{"formula": "YInN₂", "sg": "R3̄m", "case": "temperature: 600, bands: hse06, carriers: holes, doping: 19", "xc": "r2SCAN's bands fitted to HSE06's (with spin-orbit coupling)", "band gap used in the calculation (HSE06 with spin-orbit coupling) [eV]": 2.69}
{"formula": "Sr₃La₂O₆", "sg": "C2/m", "xc": "r2SCAN", "magnetic moment per atom [μB per atom]": 0.00}
{"formula": "MgNiO₂", "sg": "R3̄m", "case": "temperature: 300, grain: 20", "xc": "r2SCAN+U", "remark": "without scattering by spins", "lattice thermal conductivity along the most conductive direction at 300 K (BTE, r2SCAN+U) [W/(m·K)]": 27.35, "average κL at 300 K without isotope scattering (r2SCAN+U, phonon BTE) [W/(m·K)]": 27.36, "κph,a (300 K, r2SCAN+U BTE) [W/(m·K)]": 27.35, "lattice thermal conductivity along the b axis at 300 K (BTE, r2SCAN+U) [W/(m·K)]": 27.35, "c-axis lattice thermal conductivity at 300 K from the Boltzmann transport equation with r2SCAN+U [W/(m·K)]": 22.66}
{"formula": "Ti₂VN₃", "sg": "P3̄m1", "xc": "r2SCAN", "bulk elastic modulus [GPa]": 276}
{"formula": "Ti₂WC₃", "sg": "C2/m", "xc": "r2SCAN", "elastic shear modulus [GPa]": 220, "elastic modulus (E) [GPa]": 533}
{"formula": "TiO₂", "sg": "P4₂/nmc", "case": "(103)-oriented surface", "expt.": "TiO2 (phase not stated): ionisation energy 7.3 eV", "xc": "r2SCAN", "ionization potential (IP) [eV]": 8.18}
{"formula": "Mn₂FeB₄", "sg": "Immm", "case": "(150)-oriented surface", "xc": "r2SCAN", "E_vac − EF [eV]": 4.49}
{"formula": "Sr₃PbO₄", "sg": "Fmm2", "xc": "r2SCAN", "magnetic moment per atom [μB per atom]": 0.00}